Calculated properties

We ran r²SCAN on K2Mo4O13 in P6 and found that its piezoelectric coefficient e$_{33}$ along the direction of its maximum is 2.84 C/m², its maximum longitudinal piezoelectric coefficient d$_{33}$ is 37.6 pC/N, its largest g$_{33}$ over all crystal orientations is 184.9 mV m/N, its highest piezoelectric charge constant in shear is 37.7 pC/N, its hydrostatic piezoelectric charge coefficient is 12.7 pC/N and its largest squared coupling factor of the longitudinal thickness mode is 45.2 %. When rhombohedral PbZrO3 in R3m is calculated with DFT-LDA, the piezoelectric coefficient e$_{33}$ along the direction of its maximum is 3.93 C/m², the maximum longitudinal piezoelectric coefficient d$_{33}$ is 35.1 pC/N, the largest g$_{33}$ over all crystal orientations is 64.3 mV m/N, the highest piezoelectric charge constant in shear is 78.1 pC/N, the hydrostatic piezoelectric charge coefficient is 8.1 pC/N and the largest squared coupling factor of the longitudinal thickness mode is 16.2 %. We ran r²SCAN on W$_{4}$K$_{2}$O$_{13}$ in #168 and found that its piezoelectric coefficient e$_{33}$ along the direction of its maximum is 5.34 C/m², its maximum longitudinal piezoelectric coefficient d$_{33}$ is 46.5 pC/N, its largest g$_{33}$ over all crystal orientations is 107.3 mV m/N, its highest piezoelectric charge constant in shear is 49.1 pC/N, its hydrostatic piezoelectric charge coefficient is 10.4 pC/N and its largest squared coupling factor of the longitudinal thickness mode is 50.7 %. We ran r²SCAN on Zn$_{3}$Li$_{4}$Na$_{3}$Cl$_{13}$ in #173 and found that its piezoelectric coefficient e$_{33}$ along the direction of its maximum is 0.13 C/m², its maximum longitudinal piezoelectric coefficient d$_{33}$ is 7.5 pC/N, its largest g$_{33}$ over all crystal orientations is 145.8 mV m/N, its highest piezoelectric charge constant in shear is 17.0 pC/N, its hydrostatic piezoelectric charge coefficient is 4.1 pC/N and its largest squared coupling factor of the longitudinal thickness mode is 1.2 %. When Na$_{2}$GeS$_{3}$ in #36 is calculated with GGA-PBEsol, the piezoelectric coefficient e$_{33}$ along the direction of its maximum is 0.40 C/m², the maximum longitudinal piezoelectric coefficient d$_{33}$ is 11.1 pC/N, the largest g$_{33}$ over all crystal orientations is 131.6 mV m/N, the highest piezoelectric charge constant in shear is 12.7 pC/N, the hydrostatic piezoelectric charge coefficient is 4.1 pC/N and the largest squared coupling factor of the longitudinal thickness mode is 4.3 %. When LiY3SiSe7 in P63 is calculated with r2SCAN+rVV10, the piezoelectric coefficient e$_{33}$ along the direction of its maximum is 1.95 C/m², the maximum longitudinal piezoelectric coefficient d$_{33}$ is 91.5 pC/N, the largest g$_{33}$ over all crystal orientations is 250.1 mV m/N, the highest piezoelectric charge constant in shear is 98.0 pC/N, the hydrostatic piezoelectric charge coefficient is 21.9 pC/N and the largest squared coupling factor of the longitudinal thickness mode is 28.0 %. When Cs4Pb3F10 in Pc is calculated with r²SCAN, the piezoelectric coefficient e$_{33}$ along the direction of its maximum is 0.62 C/m², the maximum longitudinal piezoelectric coefficient d$_{33}$ is 36.1 pC/N, the largest g$_{33}$ over all crystal orientations is 246.9 mV m/N, the highest piezoelectric charge constant in shear is 76.5 pC/N, the hydrostatic piezoelectric charge coefficient is 4.5 pC/N and the largest squared coupling factor of the longitudinal thickness mode is 7.4 %. When Nb$_{5}$Na$_{3}$Rb$_{2}$O$_{15}$ in #161 is calculated with r2SCAN+rVV10, the piezoelectric coefficient e$_{33}$ along the direction of its maximum is 7.33 C/m², the hydrostatic piezoelectric charge coefficient is 18.6 pC/N, the largest squared coupling factor of the longitudinal thickness mode is 52.0 %, the lowest principal piezoelectric d coefficient (E ∥ polar axis) is 2.6 pC/N, the highest piezoelectric coupling k² for thickness-shear vibration is 85.3 % and the max. clamped-film piezoelectric constant e31,f is 14.65 C/m². We ran GGA-PBEsol on AlNaSiO$_{4}$ in #82 and found that its piezoelectric coefficient e$_{33}$ along the direction of its maximum is 0.59 C/m², its maximum longitudinal piezoelectric coefficient d$_{33}$ is 8.6 pC/N, its largest g$_{33}$ over all crystal orientations is 141.6 mV m/N, its highest piezoelectric charge constant in shear is 27.6 pC/N, its hydrostatic piezoelectric charge coefficient is 0.0 pC/N and its largest squared coupling factor of the longitudinal thickness mode is 6.4 %. We ran r²SCAN on Cs$_{2}$Mo$_{3}$O$_{12}$Te in #173 and found that its piezoelectric coefficient e$_{33}$ along the direction of its maximum is 0.83 C/m², its maximum longitudinal piezoelectric coefficient d$_{33}$ is 23.4 pC/N, its largest g$_{33}$ over all crystal orientations is 223.2 mV m/N, its highest piezoelectric charge constant in shear is 37.1 pC/N, its hydrostatic piezoelectric charge coefficient is 13.9 pC/N and its largest squared coupling factor of the longitudinal thickness mode is 14.8 %. We ran GGA-PBEsol on Li$_{2}$HPO$_{4}$ in #31 and found that its piezoelectric coefficient e$_{33}$ along the direction of its maximum is 1.62 C/m², its maximum longitudinal piezoelectric coefficient d$_{33}$ is 26.5 pC/N, its largest g$_{33}$ over all crystal orientations is 276.1 mV m/N, its highest piezoelectric charge constant in shear is 28.2 pC/N, its hydrostatic piezoelectric charge coefficient is 10.1 pC/N and its largest squared coupling factor of the longitudinal thickness mode is 40.0 %. When HgLi$_{2}$Br$_{4}$ in #111 is calculated with GGA-PBEsol, the piezoelectric coefficient e$_{33}$ along the direction of its maximum is 0.26 C/m², the maximum longitudinal piezoelectric coefficient d$_{33}$ is 16.7 pC/N, the largest g$_{33}$ over all crystal orientations is 236.2 mV m/N, the highest piezoelectric charge constant in shear is 44.0 pC/N, the hydrostatic piezoelectric charge coefficient is 0.0 pC/N and the largest squared coupling factor of the longitudinal thickness mode is 4.1 %. When TaSm$_{3}$O$_{7}$ in #40 is calculated with GGA-PBEsol, the piezoelectric coefficient e$_{33}$ along the direction of its maximum is 4.13 C/m², the maximum longitudinal piezoelectric coefficient d$_{33}$ is 39.0 pC/N, the largest g$_{33}$ over all crystal orientations is 84.5 mV m/N, the highest piezoelectric charge constant in shear is 36.6 pC/N, the hydrostatic piezoelectric charge coefficient is 26.3 pC/N and the largest squared coupling factor of the longitudinal thickness mode is 28.9 %. We ran r²SCAN on KV$_{3}$O$_{12}$SeTe in #173 and found that its piezoelectric coefficient e$_{33}$ along the direction of its maximum is 0.20 C/m², its maximum longitudinal piezoelectric coefficient d$_{33}$ is 3.7 pC/N, its largest g$_{33}$ over all crystal orientations is 30.0 mV m/N, its highest piezoelectric charge constant in shear is 8.1 pC/N, its largest squared coupling factor of the longitudinal thickness mode is 0.6 % and its highest piezoelectric coupling k² for thickness-shear vibration is 0.9 %. When Bi2WO6 in Pca21 is calculated with r²SCAN, the piezoelectric coefficient e$_{33}$ along the direction of its maximum is 4.28 C/m², the maximum longitudinal piezoelectric coefficient d$_{33}$ is 47.0 pC/N, the largest g$_{33}$ over all crystal orientations is 88.4 mV m/N, the highest piezoelectric charge constant in shear is 83.5 pC/N, the hydrostatic piezoelectric charge coefficient is 46.3 pC/N and the largest squared coupling factor of the longitudinal thickness mode is 36.4 %.